Calculated properties

Q: What does PET-OMATPES scaled to r2SCAN, in a cluster expansion on structures that the potential relaxed and DFT didn't give for GdHfRh₂ in P4/mmm (pair: Gd Hf) (remark: from a poor fit)?
A: The share of antisites at 1000 K by a learned potential's cluster expansion, scaled to DFT is 32.3 %.

Q: What does PET-MAD scaled to r2SCAN, in a cluster expansion on structures that the potential relaxed and DFT didn't give for CuGeAsS in R3m (pair: As Ge)?
A: The share of antisites at 1000 K by a learned potential's cluster expansion, scaled to DFT is 0.0 % and the ordering energy by a learned potential's cluster expansion, scaled to DFT is 124 meV per atom.

Task: estimate the PET-MAD, in a cluster expansion on structures that the potential relaxed and DFT didn't result for ordered Sn₀.₂₅Ge₀.₇₅ in P4̄m2 (remark: from a poor fit and not scaled to DFT).
Answer: share of antisites at 1000 K by a learned potential's cluster expansion, scaled to DFT 75 % and ordering energy by a learned potential's cluster expansion, scaled to DFT 14 meV per atom

Q: What does PET-MAD, in a cluster expansion on structures that the potential relaxed and DFT didn't give for Sr2PdCu in P21/m (pair: Cu Pd) (remark: not scaled to DFT)?
A: The share of antisites at 1000 K by a learned potential's cluster expansion, scaled to DFT is 50 % and the ordering energy by a learned potential's cluster expansion, scaled to DFT is 13 meV per atom.